Calculated properties

Crystal, Symmetry, Theory, Result
Ag2K3RbSb2, Pm, HSE06 hybrid DFT, calculated smallest direct gap 1.88 eV; calculated band-gap energy (incl. SOC) 1.66 eV; calculated direct band gap with SOC 1.85 eV
ZrYS3, Pnma, HSE06 hybrid DFT, calculated smallest direct gap 0.43 eV